Computed values

When a substitutional S impurity at the O site in baddeleyite-type HfO₂ (on the O site with 3 Hf neighbours at a mean 2.08 Å, net spin 0 μB at charge 0 and 1 μB at charge -1) is calculated with r²SCAN (remark: one charge would lose its carrier to a band; the host also self-traps holes; such values missed their lab check), the emission width at 0 K (hole capture at charge -1) is 0.44 eV.